First-principles data

monoclinic WMo₃S₂Te₆ in Cm, neutral V_Te (site 5 of 6), 24-atom cell; r2SCAN+rVV10; average outward breathing displacement of the defect's nearest neighbours: -0.047 angstrom; largest atomic shift in the host crystal: 0.058 angstrom